DFT results

CaAlAcO4 [I4mm, #107] | r2SCAN | total magnetic moment per atom: 0.00 Bohr magnetons per atom
La2Mn2O3Se2 [I4/mmm, #139] | PBEsol+DMFT at 600 K | magnetic-ion contribution to the states at the poorer edge of that gap: 24 %
MgNiPtGa4 [P4/mmm, #123] | r2SCAN | heat of formation: -0.47 eV/atom
CsHfF5 [P4/m, #83] | r2SCAN | heat of formation: -3.83 eV/atom